Calculated properties

anatase TiO2 with 2 In for Ti and 2 Sb for Ti in 8 formula units, lowest arrangement found, stress-free, space group P2221, the ideal anatase cell's axes a ≤ b, single domain at 0 K and fixed strain; r²SCAN+rVV10 with PBEsol's Born charges and ε∞ (remark: this method missed its lab check); large-signal permittivity along b over ±1 MV/cm: 20.2; induced dielectric polarization P_ind (E ∥ b, 1 MV/cm): 1.70 μC cm⁻²; W_st (1 MV/cm, E ∥ b): 0.85 J/cm³
amorphous In-Ga-Zn-O (In:Ga:Zn = 2:1:2), Ga atom (bonded to 4 O; to 5 O without the defect; 3.83 Å from the defect) at interstitial H (charge -1; as a hydroxyl; nearest metals Zn at 2.3 Å, In at 2.5 Å, Zn at 2.5 Å, In at 2.6 Å and Ga at 2.7 Å); r²SCAN (remark: not checked against measurements; a learned potential made the glass; it may ionize in a larger cell; metals trap two of the electrons, and in HSE06 such forms are almost never as stable as charge +1; includes a lasting rearrangement of the glass; without the cell's charged background, about 0.2 eV higher per unit of positive charge; with the core hole its sign may differ); initial-state Ga 1s core-level binding energy shift relative to the Ga average in the defect-free film: 0.47 eV; initial-state gallium 1s core-electron binding energy minus that of the same atom without the defect: 0.21 eV
substitutional Zr on the Al site at the 180° domain wall lying in the (112̄0) plane of wurtzite AlN, defect in the +1 charge state, armchair inversion domain wall, 1 defect/107 Å² of wall; LDA on r²SCAN+rVV10 geometries (remark: not checked against measurements; uncorrected for its images' field, which can attract the wall); defect binding energy at the domain wall, where positive values favor binding: 0.065 eV; abs(ΔE) between the two domains: 0.000 eV
porous organosilicate glass (SiCOH) with a CH3:Si ratio of 2:3 (Si₂₇C₁₈O₄₅H₅₄ model), one HCl molecule, at the saddle point for passage through one cell's bottleneck, whose centre lies 2.37 Å from the closest atom of the undistorted glass network, closest approach 2.27 Å between H and H; r²SCAN+rVV10 (remark: the glass is a bond-switching model; a lower path may be missing); QTAIM charge of the molecule: 0.01 e; molecular bond length: 1.283 Å; greatest distance moved by any atom of the glass: 0.46 Å; strain energy stored in the glass: 0.03 eV
gas-phase reaction SnH3Me → SnH3 + Me; PBE0-D3(BJ); BDE_298: 280.9 kJ mol⁻¹; entropy of reaction at 298 K and 1 bar: 151 J/(mol K)
vapor-phase conversion of Co(CO)₃ and N₂O to CoO(CO)₃ and N₂ via oxygen transfer; PBE0-D3(BJ)//ωB97X-D3(BJ) (remark: the same calculation in ωB97M-V missed its lab check on activation energies; spin-contaminated); transition-state enthalpy at 298 K (relative to the separated reactants, doublet path, step 2 of 2): 92.6 kJ/mol
the reaction MoHCp2* → MoH(Cp)* + (Cp)* on Si-terminated hexagonal MoSi2(10-11); harmonic transition-state theory on rev-vdW-DF2 (remark: this method missed its lab check on barriers; a stray imaginary mode, so a lower structure may lie near; the surface itself rearranges; no saddle was found on the path); log10 of the reverse rate coefficient in s⁻¹ per surface site at 300 °C, for unit coverages of the reacting species: 4.7
SiH2(NMe2)2 adsorbed on bare CoSi2(111), ending in a Si-Co-Si trilayer, non-dissociative adsorption, θ = 0.91 nm⁻²; rev-vdW-DF2 (remark: not checked against measurements; partly dissociated, with a bond stretched by over 18%); adsorption energy (negative if bound): -2.09 eV
TiSi2-type titanium digermanide, axes labelled so that c > b > a; RPBE (remark: not checked against measurements); ballistic conductance per unit area across the (111) plane: 0.530 ×10¹⁵ S/m²; ⟨G/A⟩ in the ballistic limit, averaged over all plane normals: 0.518 ×10¹⁵ S/m²
Ge-doped orthorhombic Pbcn HfO₂ with 25% of cation sites doped, unstressed, disorder represented by a single Hf₂₄Ge₈O₆₄ quasirandom cell; r²SCAN+rVV10 (remark: not checked against measurements; the monoclinic phase is strongly distorted); ΔE vs. monoclinic (P2_1/c): 9.9 meV per formula unit
cleavage of the MoCl₄–Br bond in gas-phase MoCl₄Br; r²SCAN-D4//ωB97X-D3(BJ) (remark: not checked against measurements); ΔE_diss(0 K): 1.50 eV
cubic diamond (carbon), N_C-As_C complex, most stable configuration of each charge state; HSE06; thermodynamic transition level ε(+1/0) relative to the valence band maximum at a hydrostatic volumetric strain of -1.5%: 2.907 eV; thermodynamic transition level ε(+1/0) relative to the valence band maximum at a hydrostatic volumetric strain of +1.5%: 2.913 eV; (+1/0) transition level above the valence band maximum under -2% biaxial (001) in-plane strain, for the lowest-energy orientation: 2.362 eV; (+1/0) transition level above the valence band maximum under +2% biaxial (001) in-plane strain, for the lowest-energy orientation: 2.480 eV; ε(+1/0) − E_VBM for the lowest-energy orientation under [110] uniaxial stress at -1% strain: 2.691 eV; ε(+1/0) − E_VBM for the lowest-energy orientation under [110] uniaxial stress at +1% strain: 2.771 eV
TiN (100), bare, bis(tert-butylimido)bis(dimethylamido)molybdenum adsorbed on a full inhibitor layer of acetic acid (bound by AcOH → C2H3O2* + ½ H2; 5.6 per nm²), less one molecule per cell,, 1.78 nm² supercell; r²SCAN+rVV10 (remark: not checked against measurements); adsorption energy of the intact molecule, negative when bound: -1.14 eV
Cl interstitial in amorphous In-Ga-Zn-O (In:Ga:Zn = 1:1:4), mean over sites, Fermi level at the conduction band minimum, against ½Cl₂; HSE06 (relaxed in HSE06) (remark: a learned potential made the glass; not checked against measurements); E_f (q = -1): -1.18 eV
bare (0001) face of ruthenium, tetrakis(dimethylamido)hafnium adsorbed on a full inhibitor layer of trimethoxy(propyl)silane (bound by Si(nPr)(OMe)3 → SiC6H15O3* + ½ H2; 1.9 per nm²), at a gas pressure of 10 Pa, in a 1.57 nm² simulation cell; transition-state theory on optB88-vdW//r²SCAN+rVV10 (remark: not checked against measurements; with estimated vibrations); log10 θ_eq of the intact molecule at 250 °C, neglecting reactions: -6.9
amorphous form of InGaZnO₄, O atom (bonded to 3 In and 1 Zn; 2.61 Å from the defect) at an O vacancy holding two H (charge 0; as two H on metals; the missing O was bonded to 2 In, 1 Ga and 1 Zn; nearest metals Ga at 2.1 Å, In at 2.2 Å, Zn at 2.3 Å, In at 2.5 Å and Zn at 3.2 Å); LAK on r²SCAN geometries (remark: such values missed their lab check; a learned potential made the glass; the sign means little, as η is near 1); ¹⁷O QCC (C_Q): -1.28 MHz
gas-phase reaction SiMe3(NHiPr) → SiHMe3 + HN=CMe2; ωB97M(2)//PBE0-D3(BJ) (remark: not checked against measurements); ΔH^‡(298 K), single step: 317.2 kJ mol⁻¹
gaseous ZnMe(SiH3), name: methyl(silyl)zinc; ωB97M-V//ωB97X-D3(BJ); cation energy change on optimisation from the neutral molecule's geometry: -0.48 eV
chlorine-passivated Si(100)-2×1 surface with one chlorine atom on each dimer atom, etch step (*Si)2CCl2 + HCl(g) → (*Si)CHCl2 + *SiCl (HCl breaking the C-Si back bond; once the site has reacted with 1 Cl2; C in place of the reacting Si atom), 1.18 nm² surface cell; transition-state theory on RPBE//r²SCAN+rVV10 (remark: r2SCAN+rVV10 missed its lab check on barriers; a lower path may exist; includes the strain of a crowded layer); log base 10 of the number of barrier crossings per second per open site from the gas at 25 °C and 1 Torr: -43.9; log base 10 of the number of barrier crossings per second per open site from the gas at 250 °C and 1 Torr: -23.7; log base 10 of the number of barrier crossings per second per open site from the gas at 600 °C and 1 Torr: -12.9
bare (110) face of tungsten, reaction HfCl4 → HfCl3* + Cl* at a full inhibitor layer of trimethoxy(propyl)silane (bound by Si(nPr)(OMe)3 → SiC5H13O2* + CH2O* + ½ H2; 2.0 per nm²), 1.48 nm² supercell; optB88-vdW//r²SCAN+rVV10 (remark: not checked against measurements; a lower path may exist; the inhibitors move aside, over an unknown barrier; the top may be a constrained point on the way into the layer); E_TS relative to the separated reactants: -0.53 eV; inhibitor-induced shift in transition-state energy (inhibited minus uninhibited surface, each at its best site): 1.92 eV
NH₃-induced splitting of the Si–N bond in a water-solvated silicon nitride cluster (Si(NH₂)₂F-NHSiH₃), 3 extra explicit H2O, [etchant] = 1 M, associative pathway; PBE0-D3(BJ)/SMD//B3LYP-D4 (remark: this method missed its lab check); complexation free energy at 25 °C (reactant complex minus separated reactants): 22.4 kJ mol⁻¹; G(first intermediate, adduct) − G(separated reactants) at 25 °C: 23.6 kJ mol⁻¹; Gibbs free energy change from the isolated reactants to the second transition state (hydrogen transfer) at 25 °C: 23.6 kJ mol⁻¹; ΔG of the second intermediate vs. separated reactants (adduct, 25 °C): -17.6 kJ mol⁻¹; relative Gibbs energy of the third transition state (Si-N bond formation, 25 °C, separated reactants = 0): 51.1 kJ mol⁻¹; G(INT3, adduct) − G(separated reactants) at 25 °C: 32.5 kJ mol⁻¹
hydroxylated m-ZrO₂(1̄11) slab carrying 4.5 bridging OH per nm², reaction O-[C3H9Si]* + Zr(NMe2)4 → O-Zr(NMe2)3* + [C3H9Si]NMe2 (Zr(NMe2)4 = tetrakis(dimethylamido)zirconium) at a full inhibitor layer of (dimethylamino)trimethylsilane (bound by SiMe3(NMe2) + H* → SiC3H9* + C2H7N; 3.0 per nm²), less one molecule per cell,, 1.33 nm² supercell; rev-vdW-DF2//r²SCAN+rVV10 (remark: not checked against measurements; the top may be a constrained point on the way into the layer); E_TS relative to the separated reactants: 0.63 eV
Al(CH3CH(CH2)CH3)Br adsorbed on Al-terminated γ-TiAl(110); rev-vdW-DF2; shortest Al-Ti distance (adsorbate Al, surface Ti): 2.67 Å; shortest aluminum-aluminum bond from adsorbate to surface: 2.85 Å; shortest Br-Al distance (adsorbate Br, surface Al): 2.53 Å; length of the Al–Br bond in the adsorbed state: 2.62 Å; length of the Al–C bond in the adsorbed state: 2.00 Å; maximum C-C bond length within the adsorbate: 1.54 Å
molybdenum phosphide (MoP) (space group No. 187), WC-type, uniaxial tension along [21̄1̄0], other stress components relaxed; GGA-PBEsol (remark: not checked against measurements); critical engineering strain ε_c at peak tensile stress: 15 %
Ga-doped tetragonal (P42/nmc) Hf₀.₇₅Zr₀.₂₅O₂ with Ga on 6.25% of cation sites and compensating vacancies on 1.56% of O sites, unstressed, disorder represented by a single Hf₂₃Zr₇Ga₂O₆₃ quasirandom cell; r²SCAN+rVV10 (remark: the tetragonal cell is distorted, and is tetragonal only on average; the cell is held, and may deform if free); effective polar-mode frequency: 192 cm⁻¹
bare MgO(100), C atom (bonded to 2 O, and to O of the surface) of intact adsorbed CO2, coverage 0.71 per nm²; r²SCAN+rVV10; bonded C–O distance: 1.24 Å; distance from adsorbate C to the bonded surface O atom: 1.43 Å; height h above the top non-H atom of the adsorbate-free slab: 1.5 Å
Cl–H bond scission in adsorbed HCl on Mo(110) with a Cl precoverage of 8.9 × 10^14 cm⁻², surface cell area 1.12 nm²; rev-vdW-DF2 (remark: this method missed its lab check on clean surfaces' barriers; the barrier may be too high, as the path starts above the reactants' lowest state; the layer rearranges into a higher form than its reference, and a lower one may exist); E_a from the adsorbed reactant: 0.75 eV; transition-state energy referenced to the vapour-phase reactant: 0.56 eV
gas-phase dissociative ionization e⁻ + GeCl3(OSiMe3) → GeCl2(OSiMe3)⁺ + Cl + 2 e⁻; B2GP-PLYP-D3(BJ)//ωB97X-D3(BJ) (remark: not checked against measurements); 0 K thermochemical limit for the reaction: 11.59 eV
interstitial Ir solute atom in organically modified silicate glass (SiCOH) with two methyl groups to every three Si, charge state +1, E_F at midgap, averaged over the lowest-energy site of each cell; PBEsol on r²SCAN geometries (remark: not checked against measurements; the glass is a bond-switching model); incorporation energy with respect to bulk Ir: 4.52 eV; incorporation energy relative to an isolated Ir atom: -3.86 eV
gas-phase dissociative electron attachment e⁻ + SiMe3(Me-amd) → SiMe2(Me-amd) + CH3⁻, Me-amd: N,N'-dimethylacetamidinato; ωB97M-V//ωB97X-D3(BJ) (remark: not checked against measurements); 0 K thermochemical limit for the reaction: 3.54 eV
an O vacancy in a stack of monoclinic HfO2(010) between Mo(110) electrodes with 5.6 more O per nm², 4.3 Å from the electrode's outer plane at interface 2, in the monoclinic HfO2, at a site bonded to 4 Hf, 9.4×10¹³ per cm²; r²SCAN (remark: one site in one model; only metastable here); shortest distance between Hf atoms across the vacancy: 3.35 Å
bare (111) face of copper, reaction [CH3O3S]* + Ru(tmm)(CO)3 → [CH3O3S]Ru(tmm)(CO)2* + CO (Ru(tmm)(CO)3 = tricarbonyl(trimethylenemethane)ruthenium) at a full inhibitor layer of methanesulfonic acid (bound by MeSO3H → CH3SO3* + ½ H2; 5.4 per nm²), less one molecule per cell,, 1.48 nm² supercell; r²SCAN+rVV10 (remark: the reference layer relaxed to a lower form); Bader partial charge on the reacting O atom in the transition-state structure: -1.39 e; Bader partial charge on the reacting Ru atom in the transition-state structure: 0.88 e; Bader partial charge on the reacting C atom in the transition-state structure: 1.15 e